Simulation summary

an O vacancy with added 2 H near the interface of monoclinic HfO2(001) on amorphous SiO2 (1.5 Å into the monoclinic HfO2 from interface 1) was studied in HSE06 (remark: one site in one model; the passivant doesn't stay bonded at the defect; its depth differs with its charge; this method missed its lab check), where its Fermi contact coupling of 177Hf at the atom carrying the most spin, charge state +3 equals 187.3 MHz.
H interstitial near the amorphous HfO2/amorphous Al2O3 interface (within amorphous Al2O3, 1.9 Å off interface 2, attached to 1 O in charge state q = +1, to 2 Hf in charge state q = -1) was studied in HSE06 (remark: one site in one model; the H stays a proton, with its electrons on the stack's own atoms; this method missed its lab check), where its Fermi contact coupling of 177Hf at the atom carrying the most spin, charge state 0 equals 6.1 MHz.